Formula	Space group	System	Method	Remark	Result
hafnon (hafnium(IV) silicate)	-	La replacing Hf paired with an O vacancy, charge -1, atom: O with 1 Si at 1.60 Å, 1 Hf at 2.16 Å and 1 La at 2.35 Å, 2.4 Å from the defect	HSE06 ΔSCF on r2SCAN geometries	such values missed their lab check	ΔBE(O 1s) vs. defect-free bulk -0.74 eV
hydroxyl-covered hexagonal La$_{2}$O$_{3}$(0001) bearing 10.0 OH groups per square nanometer	-	surface O atom (bonded to H and 3 La, and to Al of the adsorbate; 0.1 Å above the adsorbate-free surface's top heavy atom) beside the adsorbed product of the step O-H* + O-AlMeCl* → (O)2AlCl* + CH4 (earlier: AlMe2Cl monomer binds at O-H and loses Me as CH4), coverage 0.83 per nm²	HSE06 ΔSCF on r2SCAN+rVV10 geometries	its lab check passed, but had no case like this; one of several forms of this termination; the surface is metastable, as it has a lower form; the substrate's O line converged slowly; the product may have lower forms; a little less sure, as it converged slowly	E$_{B}$(O 1s) − E$_{B}$(substrate O 1s) 3.44 eV
β-Ga2O3	C2/m	Hf on Ga's site next to Zn on Ga's site, charge 0, on the Ga site with 6 O at 1.94 to 2.07 Å, atom: O with 1 Ga at 1.83 Å, 1 Hf at 1.97 Å and 1 Zn at 2.09 Å, 2.0 Å from the defect	r2SCAN ΔSCF	such values missed their lab check	O 1s core-level shift relative to the same site in the perfect crystal -0.04 eV; O 1s XPS chemical shift vs. the mean of all oxygen sites in the defect-free crystal -0.27 eV; O 1s BE shift due to initial-state effects, relative to the same lattice site in the pristine bulk 0.00 eV; ΔE$_{B}$(O 1s) due to final-state effects (vs. the same site in the pristine host) -0.04 eV
amorphous In-Ga-Zn oxide (In:Ga:Zn = 3:1:2)	-	O atom (of those within 4 Å) whose 1s level changes most at an O vacancy holding one H (charge -1; with two electrons trapped on metals)	LAK ΔSCF on r2SCAN geometries	not checked against measurements; a learned potential made the glass; without the cell's charged background, about 0.2 eV higher per unit of positive charge; most sites may ionize in a larger cell; some sites aren't minima in HSE06; some sites include a lasting rearrangement of the glass; most sites are probably less stable than at charge +1	O 1s ⟨ΔE$_{b}$⟩ over 22 sites (zero at the mean O binding energy of the film without defects) -0.41 eV; minimum ΔE$_{B}$(O 1s) over 22 sites, referenced to the mean for O in the defect-free film -1.03 eV; highest of 22 site-resolved oxygen 1s binding-energy shifts, with the oxygen mean in the defect-free film taken as zero 0.71 eV; ΔE$_{B}$(O 1s) averaged over the 4 sites with a first coordination shell of 2 In and 1 Ga, measured from the mean O value in the film without defects -0.06 eV; average O 1s binding energy shift of the 3 O atoms coordinated by 2 In, 1 Ga and 1 Zn, with respect to the O average in the defect-free film -0.23 eV; ΔE$_{B}$(O 1s) averaged over the 3 sites with a first coordination shell of 2 In and 1 Zn, measured from the mean O value in the film without defects -0.81 eV
Si$_{0.5}$Ge$_{0.5}$(100) with OH and H coadsorbed at the Si and Ge sites, respectively, of every dimer, on alternate sides of the row	-	O atom (bonded to Si and Ge of the surface) of reacted RuO4 (split into O2Ru (on Ge and Si), O (on Si) and O (on Ge and Si)), coverage 0.82 per nm²	HSE06 ΔSCF on r2SCAN+rVV10 geometries	not checked against measurements; one random arrangement of the alloy; other products may be lower	E$_{B}$(O 1s) − E$_{B}$(O 1s, O bonded to Ru in RuO$_{4}$ gas) -4.49 eV
amorphous Ga-Zn mixed oxide with a molar Ga-to-Zn ratio of 1:2	-	O atom (of a hydroxyl; neighbours Zn at 2.05 Å (which has 4 O), Ga at 2.19 Å (5 O), Zn at 2.19 Å (5 O); H at 0.968 Å; 0.97 Å from the defect) at interstitial H (charge -1; as a hydroxyl; nearest metals Zn at 2.5 Å, Zn at 2.6 Å, Ga at 2.7 Å, Zn at 2.7 Å and Ga at 2.7 Å)	LAK ΔSCF on r2SCAN geometries	a learned potential made the glass; metals trap two of the electrons, and in HSE06 such forms are almost never as stable as charge +1; includes a lasting rearrangement of the glass; without the cell's charged background, about 0.2 eV higher per unit of positive charge	O 1s XPS binding energy shift vs. the mean over O atoms in the defect-free film 1.50 eV
monoclinic hafnium dioxide	P2$_{1}$/c	S replacing O paired with Ti replacing Hf, charge +2, on the O site with 3 Hf at 2.04 to 2.14 Å, atom: O with 1 S at 1.68 Å, 1 Ti at 2.19 Å and 2 Hf at 2.22 to 2.26 Å, 1.7 Å from the defect	r2SCAN ΔSCF	such values missed their lab check	O 1s core-level shift relative to the same site in the perfect crystal 2.42 eV; O 1s XPS chemical shift vs. the mean of all oxygen sites in the defect-free crystal 2.17 eV; O 1s BE shift due to initial-state effects, relative to the same lattice site in the pristine bulk 2.68 eV; ΔE$_{B}$(O 1s) due to final-state effects (vs. the same site in the pristine host) -0.26 eV
amorphous In-Ga mixed oxide with a molar In-to-Ga ratio of 1:2	-	O atom (of those within 4 Å) whose 1s level changes most at interstitial H (charge -1)	LAK ΔSCF on r2SCAN geometries	not checked against measurements; a learned potential made the glass; without the cell's charged background, about 0.2 eV higher per unit of positive charge; some sites include a lasting rearrangement of the glass; most sites probably have a lower form	O 1s ⟨ΔE$_{b}$⟩ over 32 sites (zero at the mean O binding energy of the film without defects) -0.34 eV; minimum ΔE$_{B}$(O 1s) over 32 sites, referenced to the mean for O in the defect-free film -1.33 eV; highest of 32 site-resolved oxygen 1s binding-energy shifts, with the oxygen mean in the defect-free film taken as zero 0.80 eV; avg. ΔBE(O 1s) (3 sites bonded to 3 Ga, vs. mean O BE of the defect-free film) 0.20 eV; ΔE$_{B}$(O 1s) averaged over the 6 sites with a first coordination shell of 2 In and 1 Ga, measured from the mean O value in the film without defects -0.55 eV; ΔE$_{B}$(O 1s) averaged over the 4 sites with a first coordination shell of 2 In and 2 Ga, measured from the mean O value in the film without defects -0.25 eV